With rSCAN, we obtain for a neutral vacancy on the tellurium sublattice (VTe) in ordered LiCuSe0.5Te0.5 [No. 99] (24 atoms per supercell, pure elements as reference) a defect formation enthalpy ΔHf of 2.3 eV. With DFT-PBEsol, we obtain for NbWGe2Si2 [No. 8] a density of states N(E) averaged over approximately EF ± 0.2 eV of 0.271 states/eV per atom. Calculations on the (11-20) face of YAlO3 [No. 167] (10.6-Å-thick slab) with HSE06@PBE yield an E_vac − E_CBM of 2.1 eV. Calculations on the (100) face of ordered Ga0.5Al0.5N [No. 31] (6.3-Å-thick slab) with HSE06@PBE yield an ionisation energy of 6.7 eV. With PBE+D3, we obtain for the (0001) face of β-Si3N4 [No. 176] (7.3-Å-thick slab) (remark: doubtful: it includes the strain energy of another functional's geometry) a surface energy per unit area of 2.9 J/m^2. Experiment gives Si3N4 (phase not stated) a mean surface energy of 1.8 J/m² (clean powder). With DFT-PBE, we obtain for the (110) face of rocksalt AgCl (11.9-Å-thick slab) a computed energy band gap of 1.1 eV. As measured, bulk AgCl (Fm-3m) has a band gap of 3.2 eV (298 K). With DFT-PBE, we obtain for a neutral scandium antisite on the aluminum site (ScAl) in ordered Sc0.5Al0.5N [No. 123] (32-atom supercell) a computed largest energy gap near the Fermi level of 0.581 eV and a computed HOMO-LUMO energy gap ΔEHL of 0.581 eV. Calculations on the (110) face of cubic GaP (11.5-Å-thick slab) with DFT-PBEsol yield a surface energy per unit area of 0.9 J/m^2. When it is measured, the surface energy is 1.5 J/m² (single crystal, (110) face, indentation bend fracture). With MS2, we obtain for TiGeO4 [I41/a] (remark: doubtful: it includes the strain energy of another functional's geometry) a heat of formation of -2.3 eV atom⁻¹. With r²SCAN+D3(BJ), we obtain for a magnesium dopant on a thallium site (MgTl) (next to 3 Te and 1 Tl) in ordered TlGaSe1.5Te0.5 [No. 156] (doped with 25% magnesium) (remark: doubtful) a net μ_spin per cell of 0.234 Bohr magnetons and a largest local magnetic moment (spin contribution) of 0.067 Bohr magnetons. Calculations on the (110) face of 3C-SiC (d_slab = 7.7 Å, hydrogen termination) with DFT-PBE yield an ionisation energy of 5.1 eV. With SevenNet-0 (machine-learned potential), we obtain for a neutral Ti-on-Zr antisite (4-fold site) in Zr3TiO8 [I-42m] (24-atom cell, from the pure elements) a defect formation enthalpy ΔHf of 1.0 eV. Calculations on zincblende Si0.5Ge0.5 [No. 216] with PET-OMat-S (machine-learned potential) yield a B0 of 72 GPa. Calculations on Si-I with PBE0 yield a computed energy band gap of 2.0 eV. Measurements on it find a band gap of 1.12 eV (cubic, 298 K). Calculations on In2Au3Sb5 [No. 160] with DFT-PBEsol yield a heat of formation of 0.1 eV atom⁻¹. Calculations on β-NaFeO2-type MgSiN2 with PET-OMat-S (machine-learned potential) yield a cell volume per atom of 11 Å^3/atom. With DFT-PBEsol, we obtain for tetragonal CaTiO3 a density ρ of 4.079 g/cc, an average nearest-neighbor distance of 2.035 Å, a lattice constant a of 5.341 Å, a cell parameter along the c axis of 7.759 Å and an avg. distance from Ca to its 12 NNs of 2.708 Å. When it is measured, a = 5.498, c = 7.783 Å (tetragonal I4/mcm, high-temperature phase, above 1498 K transition). When CaTiO3 (perovskite, Pnma) is measured, the density is 4 g/cm³ (approximate). With DFT-PBE, we obtain for the (11-20) face of CaGeSi [No. 160] (7.8-Å-thick slab) a density of states N(E) averaged over approximately EF ± 0.2 eV of 0.358 states/eV per atom. Calculations on a neutral vacancy on the sodium sublattice (VNa) in NaMnO2 [No. 2] (32-atom supercell) with PBEsol+U yield a computed largest energy gap near the Fermi level of 1.556 eV and a computed HOMO-LUMO energy gap ΔEHL of 0.000 eV. With DFT-PBE, we obtain for the (110) surface of CoAuSi2 [Pmc21] (9.0 Å film) a surface energy per unit area of 1.1 J/m^2. With DFT-r2SCAN, we obtain for ordered Al0.75In0.25P0.5As0.25Sb0.25 [No. 6] an orientationally averaged effective hole mass (harmonic average) of 0.246 m_0, an ω_max(Γ) of the simulation cell of 421.9 cm^-1 and a mixing enthalpy with respect to Pm In4P2AsSb and Pm Al4P2AsSb of 10.28 meV/atom. Calculations on a chlorine dopant on a sulfur site (ClS) in ordered Ge0.5Si0.5S2 [No. 82] (substituted fraction x = 1/20) with DFT-PBEsol yield a lattice constant a of 5.569 Å, a cell parameter along the c axis of 8.940 Å, an average distance from the dopant site to its 2 nearest neighbors of 2.469 Å and a relative variation of the volume per atom of 2.323 %. Calculations on the (111) surface of Fe3Ge [Pm-3m] (6.2 Å film) with DFT-PBEsol yield a surface energy per unit area of 1.9 J/m^2. Calculations on a neutral As vacancy in SrNi2As2 [I4/mmm] (under +3% of biaxial strain in the (001) plane (on the ordered crystal's own axes), 25-atom cell, from the pure elements) with DFT-PBE yield a defect formation enthalpy ΔHf of 1.6 eV.